DFT results

tetragonal La2CuIn7 (space group P4mm, tetragonal), neutral vacancy on the In sublattice (VIn) (site 2 of 5), 30-atom cell, from the pure elements by r2SCAN+D3(BJ) → defect formation energy -0.2 eV
triclinic In3S4 (space group P-1, triclinic), neutral vacancy on the S sublattice (VS) (4-fold site), 35-atom cell, In-rich by optB88-vdW (remark: doubtful: it includes the strain energy of another functional's geometry) → defect formation energy 0.4 eV
CaPd4Al6 (space group P-6m2), neutral Pd vacancy (9-fold site), 33-atom cell, from the pure elements by SevenNet-0 (machine-learned potential) → defect formation energy 2.2 eV
tetragonal Ba2SrHf2O7 (space group I4/mmm, tetragonal), neutral Sr antisite on the Hf site (SrHf), 24-atom cell, from the pure elements by r²SCAN (remark: doubtful) → defect formation energy 10.1 eV
monoclinic Hf4S3Se4Te (space group Pm, monoclinic), neutral vacancy on the S sublattice (VS) (site 2 of 3), 24-atom cell, from the pure elements by r2SCAN+D3(BJ) → defect formation energy 4.7 eV
rhombohedral Cd6ZnS2Se5 (space group R3m, rhombohedral), neutral vacancy on the Cd sublattice (VCd) (site 5 of 6), 42-atom cell, from the pure elements by r²SCAN → defect formation energy 4.3 eV
TiTaNb (space group P3m1), neutral Ta-on-Nb antisite, 27-atom cell, from the pure elements by PBEsol → defect formation energy 0.1 eV
trigonal Ti3WAl2C2 (space group P3m1, trigonal), neutral vacancy on the C sublattice (VC) (next to 6 Ti), 32-atom cell, from the pure elements by AM05 (remark: doubtful: it includes the strain energy of another functional's geometry) → defect formation energy 3.0 eV
tetragonal Hf2Fe2Zn (space group P4/mbm, tetragonal), neutral vacancy on the Hf sublattice (VHf), 30-atom cell, from the pure elements by PBEsol → defect formation energy 2.1 eV
orthorhombic InAl2N3 (space group Imm2, orthorhombic), neutral H interstitial defect (H_i), 54-atom cell, from the pure elements by HSE06 (remark: doubtful: it includes the strain energy of another functional's geometry) → defect formation energy 2.1 eV
orthorhombic Cs4Ag2PBi (space group Amm2, orthorhombic), neutral Ag antisite on the Bi site (AgBi), 32-atom cell, from the pure elements by HSE06 (remark: doubtful: it includes the strain energy of another functional's geometry) → defect formation energy 2.6 eV
cubic Cs2SnHgBr6 (space group Fm-3m, cubic), neutral interstitial Sn (Sn_i), 40-atom cell, from the pure elements by PBEsol (remark: doubtful) → defect formation energy 1.6 eV
cubic Ba3SrAu4 (space group Im-3m, cubic), neutral vacancy on the Sr sublattice (VSr), 32-atom cell, from the pure elements by OFR2 (remark: doubtful: it includes the strain energy of another functional's geometry) → defect formation energy 1.4 eV
tetragonal Ag12Zn3Ga (space group P4/mmm, tetragonal), neutral vacancy on the Ag sublattice (VAg) (site 3 of 5), 32-atom cell, from the pure elements by PBEsol → defect formation energy 0.8 eV
rhombohedral PtPdGe4 (space group R-3m, rhombohedral), neutral Ge antisite on the Pd site (GePd), 24-atom cell, from the pure elements by MACE-MPA-0 (machine-learned potential) → defect formation energy 1.7 eV
tetragonal ScPd5Sb (space group P4/mmm, tetragonal), neutral vacancy on the Pd sublattice (VPd) (12-fold site), 28-atom cell, from the pure elements by r²SCAN → defect formation energy 2.1 eV
Ti2Ni3Cu3 (space group R32), neutral Ni-on-Cu antisite, 32-atom cell, from the pure elements by r²SCAN → defect formation energy -0.2 eV
triclinic Ga8P7As (space group P1, triclinic), neutral vacancy on the Ga sublattice (VGa) (site 5 of 8), 32-atom cell, from the pure elements by r2SCAN+D4 (remark: doubtful: it includes the strain energy of another functional's geometry) → defect formation energy 4.9 eV
tetragonal Pd3Ni3GeSi5 (space group P4mm, tetragonal), neutral vacancy on the Pd sublattice (VPd) (next to 1 Ge and 5 Si), 48-atom cell, from the pure elements by PBEsol → defect formation energy 1.8 eV
triclinic Si2GeSn (space group P1, triclinic), neutral Ge antisite on the Si site (GeSi) (next to 3 Ge and 1 Sn), 32-atom cell, from the pure elements by r²SCAN → defect formation energy -0.1 eV
orthorhombic Hf2Ta2C3N (space group Pmmm, orthorhombic), neutral interstitial C (C_i), 32-atom cell, from the pure elements by PET-OMat-S (machine-learned potential) → defect formation energy 3.9 eV
K2NbRuO6 (space group Fm-3m), neutral C interstitial, 30-atom cell, from the pure elements by rMS-RPBEl (remark: doubtful: it includes the strain energy of another functional's geometry) → defect formation energy 3.1 eV
monoclinic InGa5PAs5 (space group Pm, monoclinic), neutral F interstitial defect (F_i), 24-atom cell, from the pure elements by r2SCAN+D4 → defect formation energy -1.9 eV
TiV7 (space group R-3m), neutral V vacancy (next to 1 Ti and 13 V), 32-atom cell, Ti-rich by r²SCAN → defect formation energy 2.1 eV